Computed values

- PtNiO4 in P2/m, isolated sheet, layer number N = 1: r2SCAN+rVV10 electron affinity 7.0 eV
- BiSbSe3, isolated sheet: DFT (PBEsol) electron affinity 5.0 eV
- NbGaC2 in P6_3mc, (10-10)-oriented surface, 14.9 Å thin film: DFT (PBE) electron affinity 3.4 eV
- In3PAs2 in P3m1, (11-20)-oriented surface, 6.5 Å thin film: DFT (PBE) electron affinity 4.4 eV
- W5S6Se4 in Cm, isolated sheet, layer number N = 1: PBE+D3(BJ) electron affinity 3.6 eV
- ZrS2 in P21/c, (010) surface, 6.3 Å film: DFT (PBE) electron affinity 3.5 eV
- TlBiSeTe in R3m, (11-20) surface, 4.4 Å film: optB88-vdW electron affinity 3.6 eV
- WSSe, neutral S antisite on the Se site in a sheet, supercell size: 36 atoms: DFT (PBE) (remark: doubtful) electron affinity 3.9 eV
- Bi2Te2S in R3m, isolated sheet, 3L: DFT (PBEsol) (remark: doubtful) electron affinity 4.2 eV
- diamond cubic silicon, (111)-oriented surface, H-terminated 9.5 Å slab: hybrid DFT (HSE06) electron affinity 3.4 eV
- Si2Ge4As3P3, isolated sheet: DFT (PBE) (remark: doubtful) electron affinity 3.9 eV
- In3Se2S in Cm, isolated sheet, 2L: PBE+D3(BJ) electron affinity 4.6 eV
- wurtzite CdS in P63mc, (11-20) surface, 4.2 Å film: HSE06@PBE electron affinity 3.6 eV; vs experiment: CdS (P63mc): electron affinity 4.5 eV
- ZnCdSSe in P3m1, (11-20)-oriented surface, 6.1 Å thin film: DFT (PBE) electron affinity 3.8 eV
- potassium tetrafluoroaluminate in I-4m2, (100)-oriented surface, 18.3 Å thin film: DFT (PBEsol) electron affinity 2.6 eV
- Janus PtSSe in P3m1, sheet, 1 layer: DFT (PBE) (remark: doubtful) electron affinity 4.6 eV